Within HSE06 on r2SCAN+rVV10 geometries, zinc blende Ga0.75Sc0.25N with In on 16.7% of the cation sites (stress-free, one quasi-random Ga28Sc12In8N48 cell) (remark: not checked against measurements) is found to have a highest filled level relative to the wurtzite phase's (aligned at the anions) of -0.12 eV and a lowest empty level relative to the wurtzite phase's (aligned at the anions) of -0.18 eV. layered hexagonal AlN alloyed with Mg and Ti (8.33% and 8.33% of the cation sublattice, respectively), flat layers imposed (stress-free, Al40Mg4Ti4N48 SQS supercell, one configuration) was studied in HSE06 on r2SCAN+rVV10 geometries (remark: not checked against measurements), where its highest filled level relative to the wurtzite phase's (aligned at the anions) equals 0.84 eV and its lowest empty level relative to the wurtzite phase's (aligned at the anions) equals 0.13 eV. Within HSE06 on r2SCAN+rVV10 geometries, layered hexagonal (held flat) Al0.67Sc0.33N with Ga on 8.33% of the cation sites (stress-free, one quasi-random Al28Sc16Ga4N48 cell) (remark: not checked against measurements) is found to have a highest filled level relative to the wurtzite phase's (aligned at the anions) of 1.28 eV and a lowest empty level relative to the wurtzite phase's (aligned at the anions) of -0.48 eV. Within HSE06 on r2SCAN+rVV10 geometries, zinc-blende-type ZnO alloyed with Ca at a cation fraction of 33.3% (stress-free, Zn32Ca16O48 SQS supercell, one configuration) (remark: not checked against measurements) is found to have a highest filled level relative to the wurtzite phase's (aligned at the anions) of -0.03 eV and a lowest empty level relative to the wurtzite phase's (aligned at the anions) of -0.04 eV. the zinc-blende phase of AlN in which magnesium substitutes for 4.17% of the cations and oxygen for 4.17% of the anions (stress-free, Al46Mg2N46O2 SQS supercell, one configuration) was studied in HSE06 on r2SCAN+rVV10 geometries (remark: not checked against measurements), where its highest filled level relative to the wurtzite phase's (aligned at the anions) equals -0.04 eV and its lowest empty level relative to the wurtzite phase's (aligned at the anions) equals -1.03 eV. Within HSE06 on r2SCAN+rVV10 geometries, zinc-blende-type AlN alloyed with In at a cation fraction of 25% (stress-free, Al36In12N48 SQS supercell, one configuration) (remark: not checked against measurements) is found to have a highest filled level relative to the wurtzite phase's (aligned at the anions) of -0.77 eV and a lowest empty level relative to the wurtzite phase's (aligned at the anions) of 0.08 eV. rocksalt-structured Ga0.75Sc0.25N with substitutional Al at a cation fraction of 50% (stress-free, Al24Sc12Ga12N48 SQS supercell, one configuration) was studied in HSE06 on r2SCAN+rVV10 geometries (remark: not checked against measurements), where its highest filled level relative to the wurtzite phase's (aligned at the anions) equals 0.85 eV and its lowest empty level relative to the wurtzite phase's (aligned at the anions) equals -0.51 eV. O-doped zinc-blende Al0.83Sc0.17N with 6.25% anion substitution and compensating cation vacancies on 2.08% of cation sites (stress-free, Al39Sc8N45O3 SQS supercell, one configuration) was studied in HSE06 on r2SCAN+rVV10 geometries (remark: not checked against measurements), where its highest filled level relative to the wurtzite phase's (aligned at the anions) equals 0.52 eV and its lowest empty level relative to the wurtzite phase's (aligned at the anions) equals -0.99 eV. AlN, layered hexagonal, buckling suppressed by constraint, In dopant on 8.33% of cation sites (stress-free, Al44In4N48 SQS supercell, one configuration) was studied in HSE06 on r2SCAN+rVV10 geometries (remark: not checked against measurements), where its highest filled level relative to the wurtzite phase's (aligned at the anions) equals 1.05 eV and its lowest empty level relative to the wurtzite phase's (aligned at the anions) equals 0.32 eV. rocksalt-structured AlN with substitutional Sc at a cation fraction of 25% (stress-free, Al36Sc12N48 SQS supercell, one configuration) was studied in HSE06 on r2SCAN+rVV10 geometries (remark: not checked against measurements), where its highest filled level relative to the wurtzite phase's (aligned at the anions) equals 1.10 eV and its lowest empty level relative to the wurtzite phase's (aligned at the anions) equals -0.73 eV. Within HSE06 on r2SCAN+rVV10 geometries, rocksalt-structured GaN with substitutional Lu at a cation fraction of 4.17% (stress-free, Ga46Lu2N48 SQS supercell, one configuration) (remark: not checked against measurements) is found to have a highest filled level relative to the wurtzite phase's (aligned at the anions) of 0.28 eV and a lowest empty level relative to the wurtzite phase's (aligned at the anions) of -1.19 eV. Within HSE06 on r2SCAN+rVV10 geometries, rocksalt-structured Al0.83Sc0.17N with substitutional Y at a cation fraction of 4.17% (stress-free, Al38Sc8Y2N48 SQS supercell, one configuration) (remark: not checked against measurements) is found to have a highest filled level relative to the wurtzite phase's (aligned at the anions) of 1.22 eV and a lowest empty level relative to the wurtzite phase's (aligned at the anions) of -0.73 eV. Within HSE06 on r2SCAN+rVV10 geometries, Ca/Ta co-doped rocksalt GaN with 8.33% Ca and 4.17% Ta on the cation sites (stress-free, Ga42Ca4Ta2N48 SQS supercell, one configuration) (remark: not checked against measurements) is found to have a highest filled level relative to the wurtzite phase's (aligned at the anions) of -0.09 eV and a lowest empty level relative to the wurtzite phase's (aligned at the anions) of -0.66 eV. zb-AlN:Zn,Ti with Zn on 25% and Ti on 25% of cation sites (stress-free, Al24Zn12Ti12N48 SQS supercell, one configuration) was studied in HSE06 on r2SCAN+rVV10 geometries (remark: not checked against measurements), where its highest filled level relative to the wurtzite phase's (aligned at the anions) equals -0.02 eV and its lowest empty level relative to the wurtzite phase's (aligned at the anions) equals -0.27 eV. Within HSE06 on r2SCAN+rVV10 geometries, rocksalt-structured AlN with substitutional Ga at a cation fraction of 66.7% (stress-free, Ga32Al16N48 SQS supercell, one configuration) (remark: not checked against measurements) is found to have a highest filled level relative to the wurtzite phase's (aligned at the anions) of 0.44 eV and a lowest empty level relative to the wurtzite phase's (aligned at the anions) of -0.72 eV. rocksalt-structured AlN with substitutional B at a cation fraction of 12.5% (stress-free, Al42B6N48 SQS supercell, one configuration) was studied in HSE06 on r2SCAN+rVV10 geometries (remark: not checked against measurements), where its highest filled level relative to the wurtzite phase's (aligned at the anions) equals 0.77 eV and its lowest empty level relative to the wurtzite phase's (aligned at the anions) equals -0.37 eV. zb-GaN:Hf with Hf on 6.25% of cation sites and compensating cation vacancies on 2.08% (stress-free, Ga44Hf3N48 SQS supercell, one configuration) was studied in HSE06 on r2SCAN+rVV10 geometries (remark: not checked against measurements), where its highest filled level relative to the wurtzite phase's (aligned at the anions) equals -0.24 eV and its lowest empty level relative to the wurtzite phase's (aligned at the anions) equals -0.18 eV. Within HSE06 on r2SCAN+rVV10 geometries, cubic rocksalt (B1) GaN doped with germanium on 6.25% of the cation sites, charge-balanced by vacancies on 2.08% of the cation sites (stress-free, Ga44Ge3N48 SQS supercell, one configuration) (remark: not checked against measurements) is found to have a highest filled level relative to the wurtzite phase's (aligned at the anions) of -1.00 eV and a lowest empty level relative to the wurtzite phase's (aligned at the anions) of -1.22 eV. Within HSE06 on r2SCAN+rVV10 geometries, zb-GaN:Mg,Ta with Mg on 33.3% and Ta on 16.7% of cation sites (stress-free, Ga24Mg16Ta8N48 SQS supercell, one configuration) (remark: not checked against measurements) is found to have a highest filled level relative to the wurtzite phase's (aligned at the anions) of 0.23 eV and a lowest empty level relative to the wurtzite phase's (aligned at the anions) of -0.63 eV. rocksalt-structured AlN with substitutional Sc at a cation fraction of 41.7% (stress-free, Al28Sc20N48 SQS supercell, one configuration) was studied in HSE06 on r2SCAN+rVV10 geometries (remark: not checked against measurements), where its highest filled level relative to the wurtzite phase's (aligned at the anions) equals 1.22 eV and its lowest empty level relative to the wurtzite phase's (aligned at the anions) equals -1.12 eV. Within HSE06 on r2SCAN+rVV10 geometries, layered hexagonal (held flat) AlN with Lu on 25% of the cation sites (stress-free, one quasi-random Al36Lu12N48 cell) (remark: not checked against measurements) is found to have a highest filled level relative to the wurtzite phase's (aligned at the anions) of 1.25 eV and a lowest empty level relative to the wurtzite phase's (aligned at the anions) of -0.19 eV. rocksalt-structured Al0.75Sc0.25N with substitutional B at a cation fraction of 12.5% (stress-free, Al30Sc12B6N48 SQS supercell, one configuration) was studied in HSE06 on r2SCAN+rVV10 geometries (remark: not checked against measurements), where its highest filled level relative to the wurtzite phase's (aligned at the anions) equals -0.08 eV and its lowest empty level relative to the wurtzite phase's (aligned at the anions) equals -0.14 eV. rocksalt-structured Al0.67Sc0.33N with substitutional La at a cation fraction of 8.33% (stress-free, Al28Sc16La4N48 SQS supercell, one configuration) was studied in HSE06 on r2SCAN+rVV10 geometries (remark: not checked against measurements), where its highest filled level relative to the wurtzite phase's (aligned at the anions) equals 0.54 eV and its lowest empty level relative to the wurtzite phase's (aligned at the anions) equals -0.93 eV. zinc blende Zn0.67Mg0.33O with uncompensated vacancies on 6.25% of the O sites (stress-free, Zn32Mg16O45 SQS supercell, one configuration) was studied in HSE06 on r2SCAN+rVV10 geometries (remark: not checked against measurements), where its highest filled level relative to the wurtzite phase's (aligned at the anions) equals 0.32 eV and its lowest empty level relative to the wurtzite phase's (aligned at the anions) equals -0.57 eV.